Task: estimate the r²SCAN result for a neutral Sc-on-Sb antisite (site 1 of 3) in Sc4Sb3Se (Pmm2) (32-atom cell).
Answer: average displacement of first-nearest-neighbor atoms away from the defect site 0.075 Å and largest displacement of a host atom 0.230 Å

Task: estimate the r²SCAN result for a neutral vacant F site (VF) in trigonal PbCo2F6 (P-31m) (27-atom supercell).
Answer: average displacement of first-nearest-neighbor atoms away from the defect site -0.296 Å and largest displacement of a host atom 0.474 Å

Q: What does r²SCAN give for a neutral vacant Pd site (VPd) (site 2 of 4) in tetragonal Mg2TaPd9 (P4/mmm) (24-atom supercell)?
A: The average displacement of first-nearest-neighbor atoms away from the defect site is -0.030 Å and the largest displacement of a host atom is 0.114 Å.

Q: What does r²SCAN give for a neutral V vacancy in VRuCoNi (Pmmm) (32-atom cell) (remark: doubtful)?
A: The average displacement of first-nearest-neighbor atoms away from the defect site is -0.029 Å and the largest displacement of a host atom is 0.057 Å.

Task: estimate the r²SCAN result for a neutral vacant In site (VIn) (next to 2 N) in tetragonal In4NAs3 (P-4m2) (32-atom supercell) (remark: doubtful: the result may have an error that comes from the set-up or the analysis).
Answer: average displacement of first-nearest-neighbor atoms away from the defect site 0.373 Å

Task: estimate the r²SCAN result for a neutral vacant As site (VAs) (site 3 of 4) in triclinic In7P2As4Sb (P1) (42-atom supercell).
Answer: average displacement of first-nearest-neighbor atoms away from the defect site -0.361 Å and largest displacement of a host atom 0.457 Å

Q: What does r²SCAN give for a neutral Ge-on-Si antisite (GeSi) in tetragonal LaRu2GeSi (I4mm) (25-atom supercell)?
A: The average displacement of first-nearest-neighbor atoms away from the defect site is 0.029 Å and the largest displacement of a host atom is 0.047 Å.

Q: What does r²SCAN give for a neutral Rh-on-Cr antisite (RhCr) in tetragonal CrRh2Co (I4/mmm) (32-atom supercell)?
A: The average displacement of first-nearest-neighbor atoms away from the defect site is -0.004 Å and the largest displacement of a host atom is 0.064 Å.

Task: estimate the r²SCAN result for a neutral O vacancy (site 3 of 3) in Ca3MgO4 (Pmmm) (32-atom cell).
Answer: average displacement of first-nearest-neighbor atoms away from the defect site 0.057 Å and largest displacement of a host atom 0.078 Å

Q: What does r²SCAN give for a neutral Cu-on-Au antisite in Pt2AuCu9 (P4/mmm) (48-atom cell)?
A: The average displacement of first-nearest-neighbor atoms away from the defect site is -0.059 Å and the largest displacement of a host atom is 0.065 Å.

Task: estimate the r²SCAN result for a neutral vacant Ga site (VGa) (site 2 of 2) in tetragonal NaAgGa2S4 (I-4) (32-atom supercell).
Answer: average displacement of first-nearest-neighbor atoms away from the defect site -0.102 Å and largest displacement of a host atom 0.441 Å

Q: What does r²SCAN give for a neutral vacant P site (VP) (site 1 of 4) in monoclinic In2GaBP4 (Pm) (32-atom supercell)?
A: The average displacement of first-nearest-neighbor atoms away from the defect site is -0.357 Å and the largest displacement of a host atom is 0.570 Å.

Task: estimate the r2SCAN+D3(BJ) result for a neutral vacant S site (VS) (site 4 of 7) in triclinic TaW3S7Te (P1) (24-atom supercell).
Answer: average displacement of first-nearest-neighbor atoms away from the defect site -0.081 Å and largest displacement of a host atom 0.135 Å

Q: What does r²SCAN give for a neutral vacant Pd site (VPd) in cubic PtPd6Cu (Fm-3m) (32-atom supercell)?
A: The average displacement of first-nearest-neighbor atoms away from the defect site is -0.052 Å and the largest displacement of a host atom is 0.077 Å.

Task: estimate the r²SCAN result for a neutral vacant Ti site (VTi) in rhombohedral KTiS2 (R3m) (28-atom supercell).
Answer: average displacement of first-nearest-neighbor atoms away from the defect site 0.120 Å and largest displacement of a host atom 0.171 Å

Q: What does r²SCAN give for a neutral Ti vacancy in Ti2Rh9Cu (P4/mmm) (48-atom cell)?
A: The average displacement of first-nearest-neighbor atoms away from the defect site is -0.032 Å and the largest displacement of a host atom is 0.071 Å.

Task: estimate the r²SCAN result for a neutral Cr-on-W antisite (CrW) (14-fold site) in tetragonal W8Cr (I4/mmm) (27-atom supercell).
Answer: average displacement of first-nearest-neighbor atoms away from the defect site -0.018 Å and largest displacement of a host atom 0.028 Å

Task: estimate the r²SCAN result for a neutral vacant vanadium site (Va_V) (8-fold site) in hexagonal V5P3N (P6_3/mcm) (36-atom supercell).
Answer: average displacement of first-nearest-neighbor atoms away from the defect site -0.076 Å and largest displacement of a host atom 0.096 Å

Task: estimate the r²SCAN result for a neutral vacant Sc site (VSc) in tetragonal Sc2Pt8As (P4/mmm) (33-atom supercell).
Answer: average displacement of first-nearest-neighbor atoms away from the defect site -0.046 Å and largest displacement of a host atom 0.082 Å

Task: estimate the r²SCAN result for a neutral vacant Cu site (VCu) (12-fold site) in rhombohedral Ag7Cu3 (R-3m) (40-atom supercell).
Answer: average displacement of first-nearest-neighbor atoms away from the defect site -0.044 Å and largest displacement of a host atom 0.114 Å

Task: estimate the r²SCAN result for a neutral Y vacancy (site 1 of 3) in Y5HfN6 (C2/m) (36-atom cell).
Answer: average displacement of first-nearest-neighbor atoms away from the defect site 0.167 Å and largest displacement of a host atom 0.190 Å

Q: What does r²SCAN give for a neutral vacant C site (VC) (next to 6 Ti) in tetragonal HfNbTi3C5 (I4mm) (50-atom supercell)?
A: The average displacement of first-nearest-neighbor atoms away from the defect site is 0.123 Å and the largest displacement of a host atom is 0.136 Å.

Task: estimate the r²SCAN result for a neutral vacant Se site (VSe) (7-fold site) in hexagonal Na6CoSe4 (P6_3mc) (44-atom supercell) (remark: doubtful: a label or description may not fit the structure that was computed).
Answer: average displacement of first-nearest-neighbor atoms away from the defect site 0.326 Å

Q: What does r²SCAN give for a neutral vacant Al site (VAl) in trigonal TiTa5Al2C4 (P-3m1) (48-atom supercell) (remark: doubtful: the cell, or its vacuum, may be too small for this result)?
A: The average displacement of first-nearest-neighbor atoms away from the defect site is -0.012 Å.